Fe in Fm-3m, (001)-oriented surface, slab thickness = 18.7 Å by DFT-LDA (remark: doubtful) => density of electronic states g(E) within roughly 0.2 eV on either side of the Fermi level 1.768 states/eV per atom
AcH2 in Fm-3m, (111) surface, 13.5 Å film by LDA+SOC => density of electronic states g(E) within roughly 0.2 eV on either side of the Fermi level 0.336 states/eV per atom
Zn2Al5 in C2/m, (100) surface, 9.4 Å film by DFT (PBEsol) => density of electronic states g(E) within roughly 0.2 eV on either side of the Fermi level 0.433 states/eV per atom
GeNiSi in F-43m by DFT (PBEsol) => density of electronic states g(E) within roughly 0.2 eV on either side of the Fermi level 0.327 states/eV per atom, average Fermi velocity 7.633 10⁵ m/s
ZrCuSiP in P4/nmm, (100) surface, 7.1 Å film by DFT (PBEsol) => density of electronic states g(E) within roughly 0.2 eV on either side of the Fermi level 0.483 states/eV per atom
IrPtSi2 in P21/m, (001)-oriented surface, slab thickness = 18.3 Å by DFT (PBE) => density of electronic states g(E) within roughly 0.2 eV on either side of the Fermi level 0.240 states/eV per atom
body-centered cubic W by DFT-LDA => density of electronic states g(E) within roughly 0.2 eV on either side of the Fermi level 0.479 states/eV per atom, average Fermi velocity 8.282 10⁵ m/s
TiHfCN in P4/mmm, (110)-oriented surface, slab thickness = 8.9 Å by DFT (PBE) => density of electronic states g(E) within roughly 0.2 eV on either side of the Fermi level 0.243 states/eV per atom
ZrTiSi2 in Pmn21 by DFT (PBE) => density of electronic states g(E) within roughly 0.2 eV on either side of the Fermi level 0.305 states/eV per atom
Ru2GaAl in P4/mmm, (110)-oriented surface, slab thickness = 6.3 Å by DFT (PBEsol) => density of electronic states g(E) within roughly 0.2 eV on either side of the Fermi level 0.998 states/eV per atom
AuCuSn8 in C222 by PBE+rVV10L (remark: doubtful) => density of electronic states g(E) within roughly 0.2 eV on either side of the Fermi level 0.482 states/eV per atom
Ni2Cu3 in C2/m, (001) surface, 4.0 Å film by DFT (PBEsol) (remark: doubtful) => density of electronic states g(E) within roughly 0.2 eV on either side of the Fermi level 1.550 states/eV per atom